Compound; Symmetry; Case; Functional; Result
MgHfNi4; F-43m; -; DFT (PBEsol); "polarization-averaged intraband plasma energy 3.252 eV; direction-averaged ρλ 13.00 10⁻¹⁶ Ω m²; Poisson's ratio ν_H in the Hill approximation 0.298; polycrystalline longitudinal elastic wave velocity v_l 5.477 km s⁻¹; transverse elastic wave velocity in the polycrystal 2.940 km s⁻¹; Debye temperature from elastic wave velocities 417.5 K"
RbScC2S4O2; P-1; -; DFT (PBEsol); heat of formation -1.03 eV per atom
KSr4; R-3m; -; r2SCAN meta-GGA; "electronic density of states near the Fermi level (within about 0.2 eV) 1.214 states/eV per atom; polarization-averaged intraband plasma energy 2.924 eV; bare in-plane plasma frequency ω_p,ab 2.933 eV; intraband plasma frequency ω_p (E ∥ c) 2.905 eV; direction-averaged ρλ 28.89 10⁻¹⁶ Ω m²; resistivity–mean free path product in the basal plane 27.77 10⁻¹⁶ Ω m²"
RbAlSe2; I4/mcm; -; DFT-LDA; heat of formation -1.14 eV per atom
B3NP2; Imm2; -; MACE-MPA-0 (machine-learned potential); bulk modulus 182 GPa
Cu2HgSiSTe2Se; Cm; +2.4% shear strain between [001] and [010]; r2SCAN meta-GGA; frequency of the lowest Γ-point optical mode (negative values denote imaginary frequencies) 22.35 cm-1
SrMgZn5; I-4m2; -; DFT-LDA; electronic density of states near the Fermi level (within about 0.2 eV) 0.297 states/eV per atom
InGa2AlO6; R-3; -; DFT (PBEsol); linear birefringence (e-ray index minus o-ray index) -0.172